Simulation summary

HSE predicts that V_O with 2 added H near the a-HfO2/a-InGa3Zn2O8 interface (at a depth of 1.4 Å in amorphous InGa3Zn2O8 from interface 1) (remark: one site in one model; includes a wider rearrangement of the stack; a lower structure may be missing; the passivant doesn't stay bonded at the defect; binding against interstitial H probably comes from the glass's unlike sites, not an attraction; not checked against measurements) has an interstitial-H binding energy (positive if bound) relative to 2 separate H_i 4.9 Å into amorphous InGa3Zn2O8, Fermi energy at the a-InGa3Zn2O8 gap center of 0.65 eV.